Calculated properties

Calculations on Sn replacing Cu (Sn_Cu) (site 2 of 2) in enargite-type Cu3SbS4 (1 in 12) with r2SCAN+SOC yield a D(E) averaged from about 0.4 eV below to about 0.4 eV above EF of 0.392 states/eV per atom.
Calculations on PtAu2Cu4 (I4/mmm) with OFR2 yield a D(E) averaged from about 0.4 eV below to about 0.4 eV above EF of 0.335 states/eV per atom.
With r2SCAN+SOC, we obtain for neutral interstitial Bi (Bi_i) in Bi2SnLa (P4/mmm) (32-atom cell) a D(E) averaged from about 0.4 eV below to about 0.4 eV above EF of 0.535 states/eV per atom.
With optB88-vdW, we obtain for vanadium replacing Mo (site 6 of 7) in Mo13Ti3 (Amm2) (1 in 26) a D(E) averaged from about 0.4 eV below to about 0.4 eV above EF of 0.651 states/eV per atom.
Calculations on CuLuSi (P6_3/mmc) with DFT-r2SCAN yield a D(E) averaged from about 0.4 eV below to about 0.4 eV above EF of 0.336 states/eV per atom.
Calculations on Bi replacing Te (Bi_Te) (next to 1 Cd, 1 Pb and 4 Sn) in SnCdPb2Te4 (P4mm) (1 in 16) with DFT-HSE06 yield a D(E) averaged from about 0.4 eV below to about 0.4 eV above EF of 0.162 states/eV per atom.
Calculations on a neutral In-site vacancy (V_In) (next to 4 As) in Al3In3N2As4 (P3m1) (36-atom cell) with v2-sregTM yield a D(E) averaged from about 0.4 eV below to about 0.4 eV above EF of 0.227 states/eV per atom.
Calculations on Au replacing Pt (Au_Pt) (next to 6 Te) in mitrofanovite Pt3Te4 (1 in 12) with TM yield a D(E) averaged from about 0.4 eV below to about 0.4 eV above EF of 0.380 states/eV per atom.
With HISS, we obtain for a neutral Si antisite on the Pt site (Si_Pt) (10-fold site) in Pt6Ca2Si3 (P31m) (33-atom cell) a D(E) averaged from about 0.4 eV below to about 0.4 eV above EF of 0.315 states/eV per atom.
With MGGAC, we obtain for ZnMg3N (Pm-3m) a D(E) averaged from about 0.4 eV below to about 0.4 eV above EF of 0.273 states/eV per atom.
With r2SCAN+D3(BJ), we obtain for Se replacing O (Se_O) (site 4 of 4) in Ti2MgO4 (R3m) (1 in 16) a D(E) averaged from about 0.4 eV below to about 0.4 eV above EF of 0.441 states/eV per atom.
With DFT (LDA), we obtain for YLa2MgO (P4/mmm) a D(E) averaged from about 0.4 eV below to about 0.4 eV above EF of 0.801 states/eV per atom.